Computed values

Hf2Co2Sn [P4/mbm] by r²SCAN => mean Bader charge (Hf) 1.45 e, mean Bader charge (Co) -1.12 e, mean Bader charge (Sn) -0.66 e
ScTaNi2Sn2 [R3m] by r²SCAN => mean Bader charge (Sc) 1.54 e, mean Bader charge (Ta) 1.22 e, mean Bader charge (Ni) -1.10 e, mean Bader charge (Sn) -0.28 e
RbTlCoI4 [P21/m] by r2SCAN+U+rVV10 => mean Bader charge (Rb) 0.83 e, mean Bader charge (Tl) 0.65 e, mean Bader charge (Co) 0.86 e, mean Bader charge (I) -0.59 e
KAgHg2Cl8 [P-1] by r2SCAN+rVV10 => mean Bader charge (K) 0.87 e, mean Bader charge (Ag) 0.95 e, mean Bader charge (Hg) 0.90 e, mean Bader charge (Cl) -0.45 e
CdSb2O6 [P-31m] by r²SCAN => mean Bader charge (Cd) 1.45 e, mean Bader charge (Sb) 3.05 e, mean Bader charge (O) -1.26 e
LaY5Au4 [P4/mmm] by r²SCAN => mean Bader charge (La) -0.26 e, mean Bader charge (Y) 1.53 e, mean Bader charge (Au) -1.85 e
Ba3IrZn2 [Pnma] by r²SCAN => mean Bader charge (Ba) 1.03 e, mean Bader charge (Ir) -1.62 e, mean Bader charge (Zn) -0.73 e
Rh4Sn3Sb [Pm] by r²SCAN => mean Bader charge (Rh) -0.64 e, mean Bader charge (Sn) 0.68 e, mean Bader charge (Sb) 0.51 e
Mg2NiPdGe2 [Ibam] by r²SCAN => mean Bader charge (Mg) 1.59 e, mean Bader charge (Ni) -0.40 e, mean Bader charge (Pd) -0.90 e, mean Bader charge (Ge) -0.94 e
KU(PO4)2 [R-3] by r2SCAN+U => mean Bader charge (K) 0.92 e, mean Bader charge (U) 3.03 e, mean Bader charge (P) 3.86 e, mean Bader charge (O) -1.46 e
Sn2GeSe3 [Immm] by r2SCAN+rVV10 => mean Bader charge (Sn) 0.92 e, mean Bader charge (Ge) 0.70 e, mean Bader charge (Se) -0.85 e
Zr2As [Pnma] by r²SCAN => mean Bader charge (Zr) 0.92 e, mean Bader charge (As) -1.84 e